Simulation summary

Calculations on monoclinic Ag3 Cl6 I2 Zr1 (C2/m) with r2SCAN+rVV10 yield an E$_f$ of -1.13 eV/atom.

With r2SCAN, we obtain for cubic Mn1 Rh1 Ti2 (Fm$\bar{3}$m) an E$_f$ of -0.53 eV/atom.

Calculations on CaMgSi2 (Pnma) with r2SCAN yield an E$_f$ of -0.36 eV/atom.

Calculations on BaNi2Ge2 (C2/m) with r2SCAN yield an E$_f$ of -0.52 eV/atom.

Calculations on hexagonal C2 Ge1 In1 Sc4 (P$\bar{6}$m2) with r2SCAN yield an E$_f$ of -0.72 eV/atom.

With r2SCAN, we obtain for trigonal In1 Mg2 Sc3 (P$\bar{3}$m1) an E$_f$ of -0.25 eV/atom.

Calculations on monoclinic La1 O4 Sb1 (C2/c) with r2SCAN yield an E$_f$ of -2.54 eV/atom.

With r2SCAN, we obtain for triclinic Am1 Ba1 O6 Sb1 Sr1 (P$\bar{1}$) an E$_f$ of -2.72 eV/atom.